Calculated properties

Compound & Case & Theory & Remark & Cl 2p3/2 binding energy shift relative to Cl bonded to Ti in gas-phase TiCl$_4$ [eV] \\
\hline
amorphous HfO$_2$ with 6.7 F atoms/nm² & Cl atom (bonded to Ti, and to 2 Hf of the surface) of intact adsorbed TiCl4, adsorbate coverage of 0.84 per nm² & PBEsol ΔSCF on r2SCAN+rVV10 geometries & not checked against measurements; one small patch, and a learned potential made the glass; the surface is metastable, as it has a lower form; a bond of the surface opens & -1.36 \\